9R Li (R-3m), (0001) surface, 5.0 Å film by TASK → density of states within about 0.2 eV of the Fermi level 0.459 states/eV per atom
(010)-oriented CrCa2SbO6 surface (P21/c), 8.3 Å film by WC → work function 4.34 eV